Calculated properties

## SrAu<sub>3</sub>Ge [C2/m, no. 12], neutral Sr vacancy (VSr), 30 atoms per supercell, pure elements as reference
SevenNet-0 (machine-learned potential) results
defect formation enthalpy ΔH<sub>f</sub>: 2.78 eV